First-principles data

a (10-10)-oriented BaPdIn surface [P-62m] (13.4 Å film) was studied in r²SCAN (remark: doubtful: the cells may differ in a second way, such as a distortion that only some of them made, so their differences needn't come from the stated change), where its surface energy equals 0.60 J/m2.
a (001)-oriented HfTa5Mo6 surface [Immm] (6.8 Å film) was studied in HSE06 (remark: doubtful: it includes the strain energy of another functional's geometry), where its surface energy equals 3.02 J/m2.
a (100)-oriented Ba2MgP2 surface [Cmc2_1] (8.9 Å film) was studied in WC (remark: doubtful: it includes the strain energy of another functional's geometry), where its surface energy equals 0.93 J/m2.
Within r²SCAN, a (010)-oriented ordered CdSe0.5Te0.5 surface [Pmc2_1] (7.7 Å film) is found to have a surface energy of 0.25 J/m2.
a (100)-oriented Sc5AsTe5 surface [C2/m] (6.0 Å film) was studied in HSE06 (remark: doubtful: it includes the strain energy of another functional's geometry), where its surface energy equals 1.00 J/m2.
a (100)-oriented Sr3Au2In7 surface [C2/m] (10.0 Å film) was studied in HSE06 (remark: doubtful: it includes the strain energy of another functional's geometry), where its surface energy equals 0.58 J/m2.
Within GGA-PBEsol, a (311)-oriented L12 Fe3Ga surface [Pm-3m] (4.3 Å film) is found to have a surface energy of 2.36 J/m2.
Within GGA-PBEsol, a (100)-oriented Ba2SrGe6 surface [Immm] (4.7 Å film) is found to have a surface energy of 0.63 J/m2.
The (100) surface of K4OBr2 [I4/mmm] (5.1 Å film) was studied in HSEsol+SOC (remark: doubtful: it includes the strain energy of another functional's geometry), where its surface energy equals 0.18 J/m2.
Within PET-OMat-S (machine-learned potential), a (11-20)-oriented TaNb2C2 surface [R-3m] (4.7 Å film) is found to have a surface energy of 2.95 J/m2.
a (100)-oriented CaCu9Cd2 surface [P4/mbm] (12.4 Å film) was studied in HISS (remark: doubtful: it includes the strain energy of another functional's geometry), where its surface energy equals 1.25 J/m2.
Within LDA, a (010)-oriented MgCoAs surface [Pnma] (3.9 Å film) (remark: doubtful: it includes the strain energy of another functional's geometry) is found to have a surface energy of 1.25 J/m2.
a (010)-oriented PtPd5GeSi2 surface [Amm2] (11.2 Å film) was studied in LDA (remark: doubtful: it includes the strain energy of another functional's geometry), where its surface energy equals 1.94 J/m2.
Within r²SCAN, a (110)-oriented Nb2VMo surface [Fm-3m] (4.5 Å film) is found to have a surface energy of 2.56 J/m2.
Within HSE06, the (110) surface of Pd2In [C2/m] (3.7 Å film) (remark: doubtful: it includes the strain energy of another functional's geometry) is found to have a surface energy of 1.39 J/m2.
Within HSE06, the (110) surface of Sc3Ru2Al [P4/mmm] (4.6 Å film) (remark: doubtful: it includes the strain energy of another functional's geometry) is found to have a surface energy of 1.82 J/m2.
Within PET-MAD-S 1.6 (machine-learned potential), a (010)-oriented Sr3InAlSi2 surface [Imm2] (9.5 Å film) is found to have a surface energy of 0.88 J/m2.
The (010) surface of Au2Ag6Sb [Immm] (4.3 Å film) was studied in r2SCAN+rVV10, where its surface energy equals 1.22 J/m2.
Within r2SCAN+SOC, a (100)-oriented Au4Cu3 surface [I4/mmm] (7.3 Å film) (remark: doubtful: it includes the strain energy of another functional's geometry) is found to have a surface energy of 1.28 J/m2.
The (100) surface of orthorhombic LaTiO3 [Pnma] (11.2 Å film) was studied in HISS (remark: doubtful: it includes the strain energy of another functional's geometry), where its surface energy equals 1.06 J/m2.
a (010)-oriented Ca2NiCuSn4 surface [Amm2] (10.9 Å film) was studied in r2SCAN+rVV10 (remark: doubtful: it includes the strain energy of another functional's geometry), where its surface energy equals 0.90 J/m2.
a (110)-oriented Y2RuCo surface [Fm-3m] (9.4 Å film) was studied in GGA-PBEsol, where its surface energy equals 1.64 J/m2.
a (0001)-oriented TaNi3 surface [R-3m] (19.2 Å film) was studied in r²SCAN, where its surface energy equals 2.38 J/m2.
a (110)-oriented Hf3Zn2 surface [P4/mmm] (6.8 Å film) was studied in PET-MAD-S 1.6 (machine-learned potential), where its surface energy equals 1.98 J/m2.